Calculated properties

| Formula | Symmetry | Case | Theory | Remark | Result |
|---|---|---|---|---|---|
| zincblende gallium monophosphide | F$\bar{4}$3m | interstitial hydrogen diffusion, path: the lowest for long-range travel, charge +1 | GGA-PBEsol | not checked against measurements | migration barrier 0.57 eV; migration volume (positive if pressure raises the barrier) -6.4 Å³; slope of the migration barrier with tensile biaxial strain in the (001) plane (minimum over orientations) 23 meV/%; slope of the migration barrier with tensile biaxial strain in the (001) plane (maximum over orientations) 66 meV/%; slope of the migration barrier with tensile strain under uniaxial stress along [110] (minimum over orientations) 6 meV/%; slope of the migration barrier with tensile strain under uniaxial stress along [110] (maximum over orientations) 59 meV/% |
| CCN(a) → CN(a) + C(a), NiAl(110), Al/Ni termination | - | - | harmonic transition-state theory on r²SCAN+rVV10//rev-vdW-DF2 | the same calculation in rev-vdW-DF2 missed its lab check on barriers | log10 of the forward rate constant in s⁻¹ (200 °C) -0.2; log10 of the forward rate constant in s⁻¹ (300 °C) 2.1; log10 of the forward rate constant in s⁻¹ (400 °C) 3.8; log10 of the backward rate constant in s⁻¹ (300 °C, per site at unit coverages) -1.5 |
| Pbca-HfO$_{2}$ (antipolar orthorhombic polymorph) | - | clamped to the polar phase's (111) plane at +1% biaxial strain, in its own lowest orientation | GGA-PBEsol | not checked against measurements | theoretical band gap 4.2 eV |
| amorphous In-Ga-Zn oxide (In:Ga:Zn = 3:1:2) | - | O atom (bonded to 1 In, 2 Ga and 1 Zn; 3.51 Å from the defect) at an O vacancy holding two H (charge +2; as one H on metal and a hydroxyl; the missing O was bonded to 2 In and 1 Ga; nearest metals In at 2.1 Å, In at 2.4 Å, Ga at 2.4 Å, Ga at 3.2 Å and Zn at 3.5 Å) | r²SCAN | not checked against measurements; a learned potential made the glass; without the cell's charged background, about 0.2 eV higher per unit of positive charge; with the core hole its sign may differ | initial-state O 1s binding-energy shift (relative to its element's mean in the defect-free film) 0.64 eV; initial-state O 1s binding-energy shift (relative to the same atom without the defect) 0.03 eV |
| the reaction W(CH3)2* + H* → W(CH3)* + CH4* on W(110) | - | - | harmonic transition-state theory on rev-vdW-DF2 | this method missed its lab check on barriers | log10 of the forward rate constant in s⁻¹ (200 °C, per site at unit coverages) -6.2; log10 of the forward rate constant in s⁻¹ (300 °C, per site at unit coverages) -2.3; log10 of the forward rate constant in s⁻¹ (400 °C, per site at unit coverages) 0.4; log10 of the backward rate constant in s⁻¹ (300 °C, per site at unit coverages) 3.7 |
| InGaZnO$_{4}$:Sn (R3m, 11.1% substitution on the In site, [Sn] = 1.4×10²¹ cm⁻³) | - | crystal with Ga and Zn in separate layers, periodic array of neutral dopants, at the undoped r2SCAN lattice, no spin-orbit coupling | LAK on r²SCAN geometries | not checked against measurements | band velocity relative to the undoped band's (corrected for the array's band folding, at the Fermi surface) 0.99; spectral weight kept by the unfolded band (at the Fermi surface) 98 %; share of the band on Sn (at the Fermi surface) 4.5 %; share of the band on the replaced atom before doping (at the Fermi surface) 2.9 % |
| loss of one Cl atom from adsorbed MoCl$_{5}$ to the Mo(110) surface, leaving MoCl$_{4}$* and Cl*, at a CH$_{3}$ precoverage of 3.6 per nm² | - | 1.12 nm² cell | RPBE//rev-vdW-DF2 | a bond is so stretched that an adsorbate may be little more than its pieces; an adsorbed state may be short-lived; it may split as it lands; the saddle has no imaginary mode on a rigid slab; the layer rearranges into a higher form than its reference, and a lower one may exist | activation barrier from the adsorbed reactant 0.32 eV |
| amorphous multicomponent oxide with In, Ga and Zn cations in a mole ratio of 3:2:1 | - | In atom (bonded to 5 O; to 6 O without the defect; 3.69 Å from the defect) at interstitial H (charge -1; as a hydroxyl; nearest metals Zn at 2.6 Å, Ga at 2.6 Å, In at 2.8 Å, Ga at 2.9 Å and Zn at 3.3 Å) | r²SCAN | such values missed their lab check, which had only other elements; a learned potential made the glass; metals trap two of the electrons, and in HSE06 such forms are almost never as stable as charge +1; includes a lasting rearrangement of the glass | quadrupole coupling C_Q of ¹¹⁵In 341 MHz; field-gradient asymmetry η 0.81 |
| SiFI2(ads) → SiI2(ads) + F(ads) on Si-terminated TaSi2(10-12) | - | - | r²SCAN+rVV10//rev-vdW-DF2 | not checked against measurements | reaction energy (each species adsorbed separately) 0.27 eV |
| gaseous Ta(SiCl3)Cl4 | - | name: tetrachloro(trichlorosilyl)tantalum | ωB97M-V//ωB97X-D3(BJ) | not checked against measurements | vertical ionization energy 9.66 eV; adiabatic ionization energy (the cation is rearranged) 8.13 eV; vertical electron affinity 2.41 eV; adiabatic electron affinity (the anion is rearranged) 3.07 eV; anion vertical detachment energy (the anion is rearranged) 3.62 eV |
| amorphous In-Ga-O with In:Ga = 1:5 | - | O atom (of a hydroxyl; neighbours Ga at 1.96 Å (which has 5 O), In at 2.15 Å (6 O); H at 0.995 Å; 1.0 Å from the defect) at interstitial H (charge +1; as a hydroxyl; nearest metals Ga at 2.4 Å, Ga at 2.5 Å, In at 2.5 Å, Ga at 2.8 Å and Ga at 2.9 Å) | LAK on r²SCAN geometries | such values missed their lab check; a learned potential made the glass | quadrupole coupling C_Q of ¹⁷O 5.37 MHz; field-gradient asymmetry η 0.86 |
| O-atom loss on electron ionization of gaseous MoOBr$_{4}$ (products: MoBr$_{4}$⁺ + O + 2 e⁻) | - | - | PBE0-D3(BJ)//ωB97X-D3(BJ) | not checked against measurements | thermochemical threshold energy at 0 K 12.78 eV |